| Compound | Symmetry | Case | Method | Result |
|---|---|---|---|---|
| orthorhombic Ti4MoGeSi2 | No. 44 | -1.2% (001) biaxial strain | r2SCAN | density of states within about 0.2 eV of the Fermi level 0.591 states/eV per atom; energy relative to the unstrained cell 2.458 meV/atom; mean in-plane stress, positive in tension -2.283 GPa |
| WMo2Ni | R-3m | - | optB88-vdW | density of states within about 0.2 eV of the Fermi level 0.942 states/eV per atom; mean Fermi velocity 4.288 10⁵ m/s |